{"compound": "densified form of amorphous SiO2", "system": "one HCl molecule, at the transition state in the bottleneck of one simulation cell, within a ring of 7 Si and 7 O, centered 1.89 Å from the nearest atom of the unperturbed glass, shortest contact H···O 1.53 Å", "method": "r²SCAN+rVV10", "remark": "the glass is a bond-switching model; for the intact gas, which may also react with the glass", "harmonic vibrational frequency of the guest's highest mode with the glass atoms frozen [cm-1]": 2420, "2nd highest harmonic frequency from the guest-only partial Hessian [cm-1]": 830, "3rd highest guest harmonic frequency in the frozen-host approximation [cm-1]": 540, "4th highest harmonic frequency of the guest (host atoms fixed) [cm-1]": 310, "5th highest harmonic frequency of the guest (host atoms fixed) [cm-1]": 230}